DFT results

Calculations on the copper titanium oxide Cu12Ti5O16 [I23, No. 197] with r²SCAN yield a calculated Eg^dir of 2.20 eV.
With HSE06, we obtain for the cesium barium chromium nitride CsBaCrN3 [Cmce, No. 64] a calculated Eg^dir of 1.63 eV.
Calculations on the tin tantalum oxide SnTa2O6 [Pbcn, No. 60] with HSE06 yield a calculated Eg^dir of 3.81 eV, a ρ_calc of 7.97 g/cm³ and an E_compound − E_competing phases of 75 meV/atom.
Calculations on alpha-KAlH4 with HSE06 yield a calculated Eg^dir of 6.17 eV.
With r²SCAN+U, we obtain for the copper niobium oxide Cu2Nb4O11 [C2/c, No. 15] a calculated Eg^dir of 1.72 eV.
Calculations on the nickel platinum sulfide NiPtS2 [Pmmm, No. 47] with HSE06 yield a calculated Eg^dir of 1.15 eV.
Calculations on SbAs9Cl26 [P-1, No. 2] with HSE06 yield a calculated Eg^dir of 2.19 eV.
With HSE06, we obtain for the zirconium tungsten molybdenum oxide ZrWMo2O8 [Cmc21, No. 36] a calculated Eg^dir of 2.07 eV, a calculated band gap with SOC of 2.04 eV, a ρ_calc of 6.80 g/cm³ and an E_compound − E_competing phases of 84 meV/atom.
With r²SCAN, we obtain for BaTa2O6 [P4/mmm] a calculated Eg^dir of 3.04 eV. Measurements on BaTa2O6 (tetragonal, P4/mbm) find a band gap of 3.8 eV.
With HSE06, we obtain for Hf(SeO3)2 [P-3, No. 147] a calculated Eg^dir of 5.77 eV and a calculated band gap with SOC of 5.19 eV.
With HSEsol, we obtain for SrTa2Si4O14 [Amm2, No. 38] a calculated Eg^dir of 5.42 eV, a ρ_calc of 4.43 g/cm³ and an E_compound − E_competing phases of 29 meV/atom.
Calculations on the aluminum tungsten oxide AlWO4 [Immm, No. 71] with HSE06 yield a calculated Eg^dir of 2.40 eV and a calculated band gap with SOC of 2.26 eV.